Formula  Symmetry  System  Functional  Remark  Result  observed
RhCuAl<sub>2</sub>  P4/mmm  point defect Fe<sub>Rh</sub>, doped with 12.5% iron  PBE  -  lattice parameter along the a axis 2.993 Å; c-axis length 6.008 Å; mean dopant–neighbour distance over the 8 closest atoms 2.539 Å; relative variation of the volume per atom -0.832 %  -
AgAl  R-3m  (10-11) surface, 7.7 Å film  PBE  -  surface energy σ 0.8 J/m^2  -
Ga<sub>2</sub>Al<sub>2</sub>P<sub>3</sub>As  R3m  -  LDA  -  calculated band gap 1.1 eV  -
WSeS  C2/m  neutral S-on-Se antisite (site 1 of 2), 24-atom cell, from the pure elements  PBE+D3(BJ)  -  ΔE<sub>f</sub> -0.6 eV  -
CaMoO<sub>4</sub>(001) surface  I4<sub>1</sub>/a  11.1 Å thick film  PET-OMat-S (machine-learned potential)  -  surface energy σ 0.4 J/m^2  -
Al<sub>3</sub>InPAs<sub>2</sub>Sb  Pmm2  -  PBE  -  mean bond length at the Al site for 4-fold coordination 2.537 Å  -
Mo<sub>2</sub>STe<sub>3</sub>  P3m1  -  HSE06@PBE  -  calculated widest gap in the density of states around E<sub>F</sub> 0.730 eV; calculated ε(lowest unoccupied) − ε(highest occupied) 0.730 eV  -
CdHgZnTe<sub>3</sub>(010) surface  Imm2  11.4 Å thick film  HSE06@PBE  -  IP 5.5 eV  -
InGaSe2  P3m1  -  LDA  -  calculated direct gap E<sub>g</sub>,dir 0.287 eV  -
Cs2PdI6  I4/mmm  (100) surface, 9.2 Å film  PBE  -  electron affinity 4.9 eV  -
CaFCl  P6<sub>3</sub>/mmc  point defect v<sub>F</sub><sup>×</sup>, 24-site supercell  RPBE  -  total spin magnetic moment of the cell 0.999 μ_B; max. atomic spin moment m<sub>s</sub> 0.079 μ_B  -
SnMoS<sub>4</sub>  P-6m2  point defect Cu<sub>Sn</sub>, 1-in-4 replacement  PBE+D3(BJ)  -  lattice parameter along the a axis 3.315 Å; c-axis length 11.80 Å; mean dopant–neighbour distance over the 6 closest atoms 2.426 Å; relative variation of the volume per atom -3.573 %  -
wurtzite InSb(11-20) surface  P6<sub>3</sub>mc  9.4 Å thick film  HSEsol  -  electron affinity 3.8 eV  InSb (phase not stated): electron affinity 4.59 eV (77 K)
HfSiO4  I41/amd  (110) surface, 11.6 Å film  r²SCAN+D3(BJ)-ATM  -  electron affinity 3.1 eV  -
Ge4Si3C3  Cm  -  r²SCAN+D3(BJ)  -  near-Fermi-level density of states (DOS, window half-width ≈ 0.4 eV) 0.164 states/eV per atom  -
β-Ti<sub>3</sub>Au  -  point defect H<sub>i</sub><sup>×</sup>, 32-site supercell  r²SCAN  -  maximum displacement of a host atom from its unrelaxed position 0.059 Å  -
LaRu<sub>2</sub>Si<sub>2</sub>  I4/mmm  point defect v<sub>Si</sub><sup>×</sup>, 25-site supercell  rSCAN  -  near-Fermi-level density of states (DOS, window half-width ≈ 0.4 eV) 0.582 states/eV per atom  -
BeGeAs<sub>2</sub>  Cm  -  PBE  -  lattice parameter along the a axis 6.700 Å; b 3.868 Å; c-axis length 6.687 Å; volumetric mass density 4.706 g cm⁻³; avg. NN distance r<sub>NN</sub> 2.325 Å; mean bond length at the As site for 4-fold coordination 2.384 Å  -
In2GaAlN4  I-4  Hg substituting for Ga, 1 in 4  r²SCAN  doubtful  total spin magnetic moment of the cell 0.333 μ_B; max. atomic spin moment m<sub>s</sub> 0.063 μ_B  -
HfTiSe4  -  sheet  HSE06  -  calculated widest gap in the density of states around E<sub>F</sub> 0.656 eV; calculated ε(lowest unoccupied) − ε(highest occupied) 0.656 eV  -
SnSb  P4/mmm  (100) surface, 18.6 Å film  LDA  doubtful  near-Fermi-level density of states (DOS, window half-width ≈ 0.2 eV) 0.663 states/eV per atom  -
MoGeSi  Cmcm  -  MACE-MPA-0 (machine-learned potential)  -  bulk modulus B 189 GPa  -
HfZrO<sub>4</sub>  I4<sub>1</sub>/a  point defect v<sub>Zr</sub><sup>×</sup>, 24-atom supercell, elemental reference states  revPBE  -  ΔE<sub>f</sub> 13.5 eV  -
TiSn<sub>2</sub>O<sub>6</sub>  C2  -  PBEsol  -  formation energy -2.1 eV per atom  -